First-principles data

PBEsol on rescaled r2SCAN geometries gives interstitial F in IrSi (Pnma) (F takes a site of Si and pushes that atom out, under 1 bar each of HF and H2, if no compound forms) (remark: not checked against measurements) a base-10 logarithm of the solid solubility of fluorine at 100 °C in atoms per matrix atom of -51.6, a base-10 logarithm of the solid solubility of fluorine at 400 °C in atoms per matrix atom of -30.8 and a base-10 logarithm of the solid solubility of fluorine at 800 °C in atoms per matrix atom of -21.0.